GaGe2SbSe5 in P3m1, on the lattice of ScGe2SbSe5 by r2SCAN+rVV10 -> nearest-neighbor distance averaged over all atoms 2.645 Å, Ga-site bond length averaged over the 6 nearest neighbours 2.673 Å
rhombohedral Hg2SeTe in R3m, +4.5% equibiaxial strain in (11-20), other strain components zero by r2SCAN meta-GGA -> nearest-neighbor distance averaged over all atoms 2.806 Å, distance from selenium to the closest atom in its first coordination shell 2.746 Å, d_max from Se to its first coordination shell 2.865 Å
cubic Cs2KAlCl6 in Fm-3m, at the lattice parameters of Cs2KScCl6 by HSE06 hybrid DFT -> nearest-neighbor distance averaged over all atoms 2.746 Å, Al-site bond length averaged over the 6 nearest neighbours 2.354 Å
trigonal LiIrTe2 in P-3m1, +2.25% shear deformation between [11-20] and [1-100] by r2SCAN meta-GGA -> nearest-neighbor distance averaged over all atoms 2.746 Å, distance from lithium to the closest atom in its first coordination shell 2.923 Å, d_max from Li to its first coordination shell 3.018 Å
tetragonal TiAuSi2 in P4/mmm, at the lattice parameters of TiAuAl2 by r2SCAN meta-GGA -> nearest-neighbor distance averaged over all atoms 2.787 Å, Si-site bond length averaged over the 12 nearest neighbours 2.813 Å
Ti5Pt3 in Im-3m, on the lattice of Ti5Rh3 by r2SCAN meta-GGA -> nearest-neighbor distance averaged over all atoms 2.687 Å, Pt-site bond length averaged over the 8 nearest neighbours 2.687 Å
FeNi2Te4 in C2/m, +3% biaxial strain in the (001) plane, other dimensions held by r2SCAN meta-GGA -> nearest-neighbor distance averaged over all atoms 2.609 Å, distance from iron to the closest atom in its first coordination shell 2.664 Å, d_max from Fe to its first coordination shell 2.818 Å
tetragonal BiVO4 in I4_1/amd, at the lattice parameters of YVO4 by r2SCAN meta-GGA -> nearest-neighbor distance averaged over all atoms 1.797 Å, Bi-site bond length averaged over the 8 nearest neighbours 2.379 Å
In2Ga4AsP3Sb2 in C2, on the lattice of In2Al4AsP3Sb2 by r2SCAN meta-GGA -> nearest-neighbor distance averaged over all atoms 2.481 Å, Ga-site bond length averaged over the 4 nearest neighbours 2.483 Å
Rb2LiBi in Cmcm, +2% biaxial strain in the (001) plane, other dimensions held by HSE06 hybrid DFT -> nearest-neighbor distance averaged over all atoms 3.317 Å, distance from bismuth to the closest atom in its first coordination shell 2.775 Å, d_max from Bi to its first coordination shell 2.775 Å
tetragonal Ti4Ga3Hg in I4/mmm, at the lattice parameters of Ti4Cu3Hg by r2SCAN meta-GGA -> nearest-neighbor distance averaged over all atoms 2.750 Å, Ga-site bond length averaged over the 12 nearest neighbours 2.776 Å
monoclinic RbKCaSnO4 in P2/m, +3% equibiaxial strain in (001), other strain components zero by r2SCAN meta-GGA -> nearest-neighbor distance averaged over all atoms 2.334 Å, distance from rubidium to the closest atom in its first coordination shell 2.906 Å, d_max from Rb to its first coordination shell 3.008 Å
monoclinic YInF4 in C2/c, at the lattice parameters of ScInF4 by r2SCAN meta-GGA -> nearest-neighbor distance averaged over all atoms 2.200 Å, Y-site bond length averaged over the 6 nearest neighbours 2.159 Å
monoclinic SrZrSi2O7 in C2, at the lattice parameters of SrZrGe2O7 by r2SCAN meta-GGA -> nearest-neighbor distance averaged over all atoms 1.765 Å, Si-site bond length averaged over the 4 nearest neighbours 1.657 Å
trigonal Ge3Si2C in P3m1, +2.4% equibiaxial strain in (11-20), other strain components zero by r2SCAN meta-GGA -> nearest-neighbor distance averaged over all atoms 2.186 Å, distance from germanium to the closest atom in its first coordination shell 2.243 Å, d_max from Ge to its first coordination shell 2.492 Å
SrNiRuGe2 in I-4m2, +3% biaxial strain in the (001) plane, other dimensions held by r2SCAN meta-GGA -> nearest-neighbor distance averaged over all atoms 2.616 Å, distance from ruthenium to the closest atom in its first coordination shell 2.430 Å, d_max from Ru to its first coordination shell 2.430 Å